Task: estimate the DFT-PBEsol result for tetragonal LuCoC [P42/mmc, No. 131].
Answer: rigidity modulus 72 GPa and Young's modulus of elasticity 188 GPa

Q: What does r2SCAN+D4 give for rhombohedral S [R-3, No. 148]?
A: The rigidity modulus is 5 GPa and the Young's modulus of elasticity is 13 GPa.
Experiment gives S (Fddd) a Young's modulus of 19.5 GPa. Experiment gives S (amorphous, glassy) a shear modulus of 2.1 GPa (273 K).

Q: What does DFT-r2SCAN give for hexagonal Mn3Ir4Ga [P-6m2, No. 187]?
A: The rigidity modulus is 110 GPa and the Young's modulus of elasticity is 281 GPa.

Q: What does r2SCAN+U+rVV10 give for RaFe2O3(OH)2·9H2O [P-1]?
A: The rigidity modulus is 10 GPa and the Young's modulus of elasticity is 27 GPa.

Task: estimate the DFT-r2SCAN result for orthorhombic NiPdGe [Pnma, No. 62].
Answer: rigidity modulus 49 GPa and Young's modulus of elasticity 135 GPa

Q: What does r2SCAN+rVV10 give for SnTe [R-3m]?
A: The rigidity modulus is 17 GPa and the Young's modulus of elasticity is 41 GPa.
In experiments on SnTe (Fm-3m), the shear modulus is 19.7 GPa (ultrasonic pulse echo) and the Young's modulus is 51.2 GPa (ultrasonic pulse echo).

Task: estimate the DFT-r2SCAN result for ScBe4C2N [P21/m].
Answer: rigidity modulus 203 GPa and Young's modulus of elasticity 457 GPa

Q: What does DFT-r2SCAN give for tetragonal ZnSiO3 [I-4m2, No. 119]?
A: The rigidity modulus is 17 GPa and the Young's modulus of elasticity is 48 GPa.

Task: estimate the DFT-r2SCAN result for rhombohedral CaHf(BO3)2 [R-3, No. 148].
Answer: rigidity modulus 62 GPa and Young's modulus of elasticity 159 GPa

Q: What does r2SCAN+U give for monoclinic FeSi2O6 [C2/c, No. 15]?
A: The rigidity modulus is 27 GPa and the Young's modulus of elasticity is 66 GPa.

Q: What does DFT-PBEsol give for tetragonal Mn6GaGe [I-4m2, No. 119]?
A: The rigidity modulus is 69 GPa and the Young's modulus of elasticity is 182 GPa.

Task: estimate the DFT-r2SCAN result for Co4Ni [P21/m].
Answer: rigidity modulus 101 GPa and Young's modulus of elasticity 263 GPa

Q: What does DFT-r2SCAN give for trigonal MnAl2Ge2 [P-3m1, No. 164]?
A: The rigidity modulus is 33 GPa and the Young's modulus of elasticity is 86 GPa.

Q: What does DFT-r2SCAN give for trigonal Mn4SiB [P3m1, No. 156]?
A: The rigidity modulus is 46 GPa and the Young's modulus of elasticity is 122 GPa.

Q: What does r2SCAN+U give for hexagonal Ba2Fe6O11 [P-6, No. 174]?
A: The rigidity modulus is 29 GPa and the Young's modulus of elasticity is 77 GPa.

Q: What does DFT-r2SCAN give for rhombohedral GaAlO3 [R3c, No. 161]?
A: The rigidity modulus is 132 GPa and the Young's modulus of elasticity is 336 GPa.